Relaxed structures from a DFT study of Zr(NMe2)4 adsorbed on bare wurtzite ZnO(10-10)

They can include metastable forms and reference structures, such as a clean host or a free molecule. Learned potentials proposed many of the starting structures, and made any amorphous part.

A slab (C8H24N4O88Zn88Zr), relaxed in r2SCAN+rVV10 with the first 88 atoms held:
213
Lattice="14.2002 0 0 -4.99 12.9838 0 0 0 33" pbc="T T F"
O 3.46 1.016 5
O 9.461 2.196 5
O 1.262 3.377 5
O 7.263 4.557 5
O -0.936 5.737 5
O 5.065 6.918 5
O 11.066 8.098 5
O 2.867 9.278 5
O 8.868 10.459 5
O 0.668 11.639 5
O 6.67 12.819 5
Zn 12.986 1.065 5.344
Zn 4.787 2.246 5.344
Zn 10.788 3.426 5.344
Zn 2.588 4.606 5.344
Zn 8.589 5.787 5.344
Zn 0.39 6.967 5.344
Zn 6.391 8.148 5.344
Zn -1.808 9.328 5.344
Zn 4.193 10.508 5.344
Zn -4.006 11.688 5.344
Zn 1.995 12.869 5.344
Zn 10.117 0.603 5.815
Zn 1.917 1.783 5.815
Zn 7.918 2.964 5.815
Zn -0.281 4.144 5.815
Zn 5.72 5.324 5.815
Zn -2.479 6.505 5.815
Zn 3.522 7.685 5.815
Zn 9.523 8.865 5.815
Zn 1.324 10.046 5.815
Zn 7.325 11.226 5.815
Zn -0.875 12.406 5.815
O 0.483 0.443 5.964
O 6.484 1.623 5.964
O 12.485 2.803 5.964
O 4.286 3.984 5.964
O 10.287 5.164 5.964
O 2.088 6.344 5.964
O 8.089 7.525 5.964
O -0.11 8.705 5.964
O 5.891 9.885 5.964
O -2.308 11.066 5.964
O 3.693 12.246 5.964
O 10.58 1.04 7.765
O 2.381 2.22 7.765
O 8.382 3.401 7.765
O 0.182 4.581 7.765
O 6.184 5.761 7.765
O -2.016 6.942 7.765
O 3.985 8.122 7.765
O 9.986 9.303 7.765
O 1.787 10.483 7.765
O 7.788 11.663 7.765
O -0.411 12.844 7.765
Zn 0.013 0.011 7.878
Zn 6.014 1.191 7.878
Zn 12.015 2.372 7.878
Zn 3.816 3.552 7.878
Zn 9.817 4.732 7.878
Zn 1.617 5.912 7.878
Zn 7.619 7.093 7.878
Zn -0.581 8.273 7.878
Zn 5.42 9.454 7.878
Zn -2.779 10.634 7.878
Zn 3.222 11.814 7.878
Zn 3.03 0.621 8.675
Zn 9.03 1.801 8.675
Zn 0.831 2.982 8.675
Zn 6.832 4.162 8.675
Zn -1.367 5.343 8.675
Zn 4.634 6.523 8.675
Zn 10.635 7.703 8.675
Zn 2.436 8.883 8.675
Zn 8.437 10.064 8.675
Zn 0.238 11.244 8.675
Zn 6.239 12.425 8.675
O 7.588 0.453 8.758
O -0.611 1.634 8.758
O 5.39 2.814 8.758
O 11.391 3.994 8.758
O 3.191 5.175 8.758
O 9.192 6.355 8.758
O 0.993 7.535 8.758
O 6.994 8.716 8.758
O -1.205 9.896 8.758
O 4.796 11.076 8.758
O -3.403 12.257 8.758
O -3.116 8.122 10.548
O 0.708 11.679 10.54
Zn 7.136 0.041 10.64
O 3.489 1.043 10.56
Zn 13.142 1.199 10.643
O 9.495 2.209 10.56
Zn 4.928 2.399 10.642
O 1.284 3.413 10.562
Zn 10.946 3.555 10.641
O 7.284 4.588 10.557
Zn 2.727 4.762 10.645
O -0.926 5.777 10.56
Zn 8.733 5.934 10.64
O 5.081 6.956 10.56
Zn 0.52 7.114 10.637
Zn 6.538 8.297 10.642
O 2.867 9.322 10.572
Zn -1.674 9.445 10.614
O 8.911 10.455 10.574
Zn 4.331 10.65 10.641
Zn -3.862 11.813 10.635
O 6.706 12.835 10.564
Zn 10.118 0.587 11.44
Zn 1.913 1.786 11.43
Zn 7.933 2.978 11.437
Zn -0.293 4.161 11.441
Zn 5.721 5.338 11.442
Zn 3.504 7.694 11.43
Zn 7.34 11.21 11.441
Zn -0.859 12.395 11.436
O 6.49 1.647 11.542
O 10.273 5.145 11.53
Zn 11.677 6.507 11.467
O 8.075 7.528 11.546
Zn 9.54 8.826 11.505
Zn 1.305 10.092 11.481
O -2.292 11.05 11.538
O 0.495 0.433 11.554
O 12.498 2.797 11.556
O 4.281 4.004 11.555
O 2.069 6.361 11.563
O -0.115 8.734 11.551
O 5.884 9.898 11.554
O 3.682 12.247 11.564
O 2.372 2.243 13.347
O -2.029 6.958 13.315
O 3.974 8.13 13.348
O -0.401 12.813 13.307
O 10.582 1.015 13.357
O 8.393 3.407 13.353
O 0.174 4.593 13.363
O 6.198 5.771 13.356
Zn -0.593 8.261 13.417
O 10.026 9.271 13.39
O 1.71 10.508 13.396
Zn -2.77 10.628 13.411
O 7.804 11.64 13.366
Zn 6.004 1.196 13.463
Zn 12.024 2.354 13.501
Zn 3.808 3.585 13.502
Zn 9.833 4.778 13.491
Zn 1.604 5.939 13.513
Zn 7.678 7.097 13.506
Zn 5.43 9.455 13.497
Zn 3.2 11.814 13.503
Zn -4.946 12.97 13.501
Zn 2.929 0.519 13.934
Zn 2.288 8.778 13.942
Zn 8.883 1.662 13.953
Zn 0.658 2.845 13.953
Zn 6.686 4.019 13.951
Zn -1.545 5.23 13.955
Zn 4.502 6.394 13.959
Zn 8.319 9.887 13.968
Zn 6.092 12.252 13.957
O 7.545 0.44 14.319
O 13.573 1.576 14.323
O 5.353 2.79 14.304
O 11.364 3.949 14.296
O 3.158 5.183 14.327
O 9.225 6.372 14.288
O 0.945 7.557 14.325
O 6.965 8.685 14.319
O 4.745 11.042 14.32
O -3.358 12.223 14.281
Zn 10.626 7.653 14.425
Zn 0.216 11.291 14.369
O -1.26 9.823 14.452
H -0.965 6.822 15.84
H 9.612 10.555 15.952
H 5.044 0.769 16.109
H 3.412 0.026 16.203
H 11.81 5.777 16.193
N -2.767 7.884 16.25
N 0.011 11.616 16.314
C -1.879 6.724 16.441
H 1.021 8.206 16.504
Zr -1.523 9.839 16.522
C -0.542 12.952 16.568
H 1.812 10.587 16.744
H -4.589 12.165 16.663
H 1.978 12.344 16.666
C 9.786 11.105 16.885
C 1.316 11.53 16.985
H 9.833 6.76 17.088
H 9.582 8.506 17.084
C 10.332 7.728 17.219
N -3.069 10.865 17.351
H -1.557 6.646 17.486
H 4.404 0.177 17.645
C 0.861 8.218 17.588
H 9.043 10.769 17.622
H 0.812 7.165 17.906
N -0.353 8.929 17.933
H 1.743 8.664 18.069
H 1.203 11.575 18.077
H 10.702 7.783 18.253
H -2.995 12.615 18.532
C -2.807 11.535 18.61
H -1.76 11.414 18.909
C -0.628 8.843 19.352
H -3.437 11.142 19.421
H -1.586 9.303 19.602
H -0.675 7.794 19.68
H 0.154 9.333 19.951

The free adsorbate (C8H24N4Zr), relaxed in r2SCAN+rVV10:
37
C8H24N4Zr
Zr -0.03 0.001 -0.04
C 2.812 1.293 -0.242
N 1.544 1.027 -0.884
C 1.448 1.674 -2.175
H 3.656 0.92 -0.841
H 2.975 2.37 -0.086
H 2.859 0.808 0.737
H 1.569 2.766 -2.098
H 0.475 1.479 -2.634
H 2.221 1.313 -2.87
C 1.147 -2.69 -1.363
N 0.193 -1.976 -0.552
C -0.74 -2.862 0.115
H 0.652 -3.272 -2.156
H 1.836 -1.991 -1.839
H 1.74 -3.402 -0.767
H -1.437 -2.292 0.744
H -0.23 -3.585 0.77
H -1.346 -3.436 -0.602
C -0.821 0.894 2.911
N 0.048 0.162 2.02
C 1.054 -0.588 2.741
H -1.579 1.442 2.346
H -0.264 1.622 3.52
H -1.347 0.225 3.61
H 1.674 -1.171 2.05
H 1.727 0.069 3.314
H 0.606 -1.297 3.454
C -1.954 2.144 -0.578
N -1.818 0.713 -0.754
C -2.947 0.123 -1.428
H -2.822 2.406 0.045
H -1.065 2.561 -0.084
H -2.063 2.671 -1.537
H -3.883 0.279 -0.871
H -3.094 0.552 -2.431
H -2.8 -0.953 -1.544
